{"compound": "VMnGa", "space_group": "I4mm", "system": "(100) surface, 11.8 Å film", "method": "MACE-MPA-0 (machine-learned potential)", "E_surf [J/m^2]": 2.22}
{"compound": "Hf2Nb2CN2", "space_group": "Imm2, #44", "system": "(100) face, 4.4 Å slab", "method": "PBEsol", "E_surf [J/m^2]": 1.89}
{"compound": "EuFe2P2", "space_group": "I4/mmm, #139", "system": "(101) face, 7.1 Å slab", "method": "PBEsol", "E_surf [J/m^2]": 2.02}
{"compound": "Fe2CoNi3", "space_group": "Cmmm, #65", "system": "(010) face, 5.2 Å slab", "method": "EAM (force field)", "E_surf [J/m^2]": 1.78}
{"compound": "lead sulfide (PbS)", "space_group": "P21/m, #11", "system": "(010) face, 4.0 Å slab", "method": "SevenNet-0 (machine-learned potential)", "E_surf [J/m^2]": 0.17}
{"compound": "FeCuO", "space_group": "P4/nmm, #129", "system": "(110) face, 8.0 Å slab", "method": "r2SCAN", "remark": "not the ground state; doubtful: it includes the strain energy of another functional's geometry", "E_surf [J/m^2]": 0.54}
{"compound": "scandium(III) sulfide (Sc2S3)", "space_group": "Fddd, #70", "system": "(001) face, 16.4 Å slab", "method": "PBEsol", "E_surf [J/m^2]": 0.60}
{"compound": "CaNbIr2Al", "space_group": "I-4m2, #119", "system": "(100) face, 8.3 Å slab", "method": "r2SCAN", "E_surf [J/m^2]": 1.68}
{"compound": "Sc2ZrPd", "space_group": "P4/mmm, #123", "system": "(110) face, 11.6 Å slab", "method": "SevenNet-0 (machine-learned potential)", "E_surf [J/m^2]": 1.03}
{"compound": "Nb6VPd", "space_group": "I4/mmm, #139", "system": "(100) face, 4.6 Å slab", "method": "MACE-MPA-0 (machine-learned potential)", "E_surf [J/m^2]": 1.91}
{"compound": "HfTiSi2O8", "space_group": "Immm", "system": "(010) surface, 9.4 Å film", "method": "HSE06", "E_surf [J/m^2]": 1.02}
{"compound": "K2TiBr4I2", "space_group": "C2/m", "system": "(001) surface, 6.2 Å film", "method": "PBEsol", "E_surf [J/m^2]": 0.06}
{"compound": "Hf6VAs2", "space_group": "P-62m, #189", "system": "(10-10) face, 19.1 Å slab", "method": "WC", "remark": "doubtful: it includes the strain energy of another functional's geometry", "E_surf [J/m^2]": 1.74}
{"compound": "SrPdAgSi2", "space_group": "I-4m2, #119", "system": "(100) face, 4.3 Å slab", "method": "PET-OMat-S (machine-learned potential)", "E_surf [J/m^2]": 0.80}
{"compound": "Mg2ZnO3", "space_group": "Cmc21, #36", "system": "(100) face, 14.7 Å slab", "method": "SCAN", "remark": "doubtful: it includes the strain energy of another functional's geometry", "E_surf [J/m^2]": 1.57}
{"compound": "Y8FeGa2", "space_group": "C2/m, #12", "system": "(100) face, 8.5 Å slab", "method": "MACE-MPA-0 (machine-learned potential)", "E_surf [J/m^2]": 1.05}
{"compound": "LaC8", "space_group": "P6/mmm", "system": "(10-11) surface, 9.5 Å film", "method": "PBEsol", "E_surf [J/m^2]": 1.75}
{"compound": "Ag5Cu", "space_group": "P4/mmm, #123", "system": "(110) face, 6.0 Å slab", "method": "HSE06", "remark": "doubtful: it includes the strain energy of another functional's geometry", "E_surf [J/m^2]": 0.90}
{"compound": "Sc4Ge2O", "space_group": "I4/mmm, #139", "system": "(100) face, 6.2 Å slab", "method": "LDA", "remark": "doubtful: it includes the strain energy of another functional's geometry", "E_surf [J/m^2]": 1.56}
{"compound": "Pb2STe", "space_group": "R3m, #160", "system": "(11-20) face, 8.5 Å slab", "method": "MACE-MPA-0 (machine-learned potential)", "E_surf [J/m^2]": 0.21}
{"compound": "YTaGe", "space_group": "P4/nmm, #129", "system": "(100) face, 8.0 Å slab", "method": "r2SCAN", "E_surf [J/m^2]": 1.87}
{"compound": "Sc6Au5Ga", "space_group": "Cmmm, #65", "system": "(010) face, 7.1 Å slab", "method": "r2SCAN", "E_surf [J/m^2]": 1.21}
{"compound": "PtNiAl3", "space_group": "P3m1", "system": "(11-20) surface, 8.2 Å film", "method": "WC", "remark": "doubtful: it includes the strain energy of another functional's geometry", "E_surf [J/m^2]": 1.68}
{"compound": "Hf2AlB6", "space_group": "P6/mmm, #191", "system": "(10-10) face, 18.5 Å slab", "method": "HSE06", "remark": "doubtful: it includes the strain energy of another functional's geometry", "E_surf [J/m^2]": 3.58}
{"compound": "MnP-type PdSi", "space_group": "Pnma", "system": "(110) surface, 7.3 Å film", "method": "r2SCAN", "E_surf [J/m^2]": 1.41}
{"compound": "TiVC", "space_group": "I-4m2, #119", "system": "(100) face, 6.2 Å slab", "method": "WC", "remark": "doubtful: it includes the strain energy of another functional's geometry", "E_surf [J/m^2]": 2.35}
{"compound": "CaAuCuGe2", "space_group": "I-4m2, #119", "system": "(100) face, 6.3 Å slab", "method": "PBEsol", "E_surf [J/m^2]": 1.03}
{"compound": "TaNbW2", "space_group": "Fm-3m, #225", "system": "(110) face, 11.3 Å slab", "method": "PET-OMAD-S (machine-learned potential)", "E_surf [J/m^2]": 2.96}
{"compound": "Ca3Sn", "space_group": "P63/mmc", "system": "(0001) surface, 8.3 Å film", "method": "PBEsol", "E_surf [J/m^2]": 0.72}
{"compound": "FePt4", "space_group": "I4/m", "system": "(100) surface, 6.1 Å film", "method": "EAM (force field)", "E_surf [J/m^2]": 2.93}
{"compound": "MgYPt2", "space_group": "Fm-3m", "system": "(110) surface, 9.4 Å film", "method": "HSE06", "remark": "doubtful: it includes the strain energy of another functional's geometry", "E_surf [J/m^2]": 1.03}
{"compound": "SrPdCuGe2", "space_group": "I-4m2, #119", "system": "(100) face, 8.6 Å slab", "method": "PET-OMAD-S (machine-learned potential)", "E_surf [J/m^2]": 0.96}